{"compound": "Ru₃WV₂", "space_group": "P4/mmm, No. 123", "method": "DFT-r2SCAN", "log moment slope with log volume": 4.97, "hydrostatic bulk modulus [GPa]": 286}
{"compound": "Ce₄Te₃S₄", "space_group": "C2/m, No. 12", "method": "r2SCAN+rVV10", "electron density of states mass [m_e]": 1.6, "effective density of conduction states at 300 K [per cm³]": 4.9e+19, "distance to the next conduction band of its spin [eV]": 0.19, "hole density of states mass [m_e]": 35, "effective density of valence states at 300 K [per cm³]": 5.2e+21, "distance to the next valence band of its spin [eV]": 0.00}